We ran HISS on an O dangling bond (backed by one Hf) with added H near the interface of amorphous HfO2 on monolayer WSe2 (1.3 angstroms inside the HfO2 (amorphous) from interface 1) (remark: one site in one model; a lower structure may be missing; not checked against measurements) and found that its passivation reaction energy (negative if exothermic) exchanging atoms with H2 molecules (Fermi level at mid-gap of monolayer WSe2) is -2.38 eV.

We ran PBEsol ΔSCF on r²SCAN+rVV10 geometries on an N atom (in C6H18N3Sn; bonded to 2 C and Sn, and to Al of the surface) of reacted Sn(NMe2)4 (split into C6H18N3Sn (on Al and Ru) and C2H6N (on Al and Ru)) on pristine RuAl (110) facet (adsorbed at a surface density of 1.00 × 10¹⁴ per cm²) (remark: not checked against measurements; other products may be lower) and found that its N 1s core-electron binding energy shift (ΔCEBE) relative to N attached to 2 C and one Sn in gaseous TDMASn, corrected by adding the work function of the surface without adsorbates is -0.60 eV.

We ran a collision-limit estimate on PBE0-D3(BJ) on the gas-phase reaction WOF4(thf) → WOF4 + THF (thf: tetrahydrofuran) (remark: not checked against measurements) and found that its maximum possible log10 k∞ at 200 °C, k∞ in s⁻¹ is 8.5, its maximum possible log10 k∞ at 300 °C, k∞ in s⁻¹ is 10.2 and its maximum possible log10 k∞ at 400 °C, k∞ in s⁻¹ is 11.4.

We ran r²SCAN+rVV10 on butanal adsorbed on bare Mo(110) (non-dissociative adsorption, θ = 0.89 nm⁻²) and found that its adsorbate net charge from Bader analysis is -1.02 e and its Φ(with adsorbate) − Φ(without adsorbate) is -0.62 eV.

We ran PBE0-D3(BJ) on the gas-phase reaction Sn(NEt2)4 → SnH(NEt2)3 + EtN=CHMe (remark: not checked against measurements) and found that its Δ‡H at 298 K (one step) is 204.9 kJ mol⁻¹ and its ΔS^‡ for one step at 298 K, 1 bar is -2 J/(mol K).

We ran r²SCAN-D4//ωB97X-D3(BJ) on the gas-phase dissociation GeH3(iPr) → GeH2(iPr) + H (remark: not checked against measurements) and found that its bond dissociation energy D_0 is 3.47 eV.

We ran r²SCAN+rVV10 on polar orthorhombic HfO2 (space group 29) with a cation-site Si fraction of 6.25% ((111) film, +1% biaxial strain, Hf30Si2O64 SQS cell, single domain, axis 1 = long axis, axis 3 ∥ P (fluorite reference)) (remark: not checked against measurements) and found that its piezoelectric charge constant d33,f of a clamped film, perpendicular to the film plane is -1.49 pm/V.

We ran rev-vdW-DF2//r²SCAN+rVV10 on the reaction Zr* + WCl6(g) → [1 W in Zr's place, with 2 Cl adsorbed]* + ZrCl4(g) at a top Zr atom (originally bonded to 6 O) on clean m-ZrO2(-111) (surface area of 1.33 nm² per cell) (remark: not checked against measurements) and found that its conversion reaction energy is -1.89 eV.

We ran ωB97M-V//ωB97X-D3(BJ) on the gas-phase dissociation AlH2(hmds)⁺ → AlH2⁺ + hmds (hmds: bis(trimethylsilyl)amido) (remark: not checked against measurements) and found that its E_diss at 0 K is 3.66 eV.

When an unsupported slab model of β-Ga2O3(-201) built from 6 cation layers of the C2/m crystal (bare slab, lateral cell dimensions optimized, areas based on the original cut, indices in the 12.2 × 3.0 × 5.8 Å basis) is calculated with PBEsol on r²SCAN+rVV10 geometries (remark: not checked against measurements), the specific surface energy (mean of both faces) is 0.89 J m-2, the energy relative to the bulk β (C2/m) phase is 207.5 meV per cation and the absolute vacuum-level difference between the two surfaces is 0.00 eV.

We ran transition-state theory on optB88-vdW//r²SCAN+rVV10 on tricarbonyl(trimethylenemethane)ruthenium adsorbed on a full inhibitor layer of benzenethiol (bound by PhSH + NH2* → C6H5S* + NH3; 3.4 per nm²) on amorphous Si3N4 with 4.3 NH2 and 4.3 NH per nm² (1.16 nm² cell) (remark: not checked against measurements; one patch of a glass that a learned potential made; the slab has a lower form; with estimated vibrations) and found that its common logarithm of k_des in s⁻¹ for the molecularly adsorbed species leaving intact at 150 °C is 11.2 and its common logarithm of k_des in s⁻¹ for the molecularly adsorbed species leaving intact at 250 °C is 12.5.

When a Si dangling bond (backed by three Si, a model of the Pb1 centre) near the interface of Si(001)/SiO2 system (0.6 Å into the Si from interface 2, total charge 0, reaction: Si-H + HF → Si-F + H2) is calculated with r²SCAN (remark: one path at one site in one model; the products have a lower arrangement; only H's modes are counted; not checked against measurements), the change in forward barrier height due to zero-point energy, for hydrogen is -0.123 eV, the ZPE(TS) − ZPE(initial state), D isotope is -0.087 eV, the ZPE(transition state) − ZPE(final state) for hydrogen is 0.011 eV, the zero-point energy correction to the reverse barrier for deuterium is 0.008 eV, the change in reaction energy due to zero-point energy, for hydrogen is -0.134 eV and the ΔE_ZPE (reaction, D) is -0.095 eV.

When the surface reaction C2H5_ads → CH3_ads + CH2_ads on tetragonal WSi2(112), Si termination is calculated with RPBE//rev-vdW-DF2 (remark: not checked against measurements; the surface itself rearranges), the ΔE_r (each adsorbed species calculated separately) is 0.05 eV.

When polar orthorhombic (Pca21) Hf0.5Zr0.5O2 ((001) film at +1% biaxial strain, one quasi-random Hf16Zr16O64 cell, uniform polarization reversal with the polar and spacer layers swapping roles) is calculated with HSE06 on r²SCAN+rVV10 geometries (remark: not checked against measurements), the ferroelectric switching energy barrier is 60.1 meV per formula unit.

When an In atom (bonded to 6 O at 2.11 to 2.26 Å; 2.5 Å from the defect's centre; 6.5 Å into the amorphous InGaZnO4 from the interface) at an O vacancy with added H (charge +3; 6.3 Å into the amorphous InGaZnO4 from the interface) in a stack of non-crystalline SiO2 layer over a non-crystalline InGaZnO4 underlayer is calculated with HSE06 ΔSCF (remark: atoms' shifts narrowly missed their lab check; one small model of the interface; includes a wider rearrangement of the stack; atoms move off their sites; the passivant doesn't stay bonded at the defect), the In 3d XPS peak shift toward higher binding energy from the average position inside the amorphous InGaZnO4 before the defect is introduced is 0.92 eV.

When the etch step (*Si)(*SiH)2SiH + H2(g) → (*Si)(*SiH)SiH2 + *SiH2 (H2 breaking the Si-Si chain bond) on Si(110), with one H on each top Si atom (1.25 nm² cell) is calculated with HSE06-D3(BJ)//r²SCAN+rVV10 (remark: not checked against measurements), the pre-reaction adsorption energy (negative = favorable) is -0.05 eV and the relative energy of the product (separated reactants = 0) is 0.77 eV.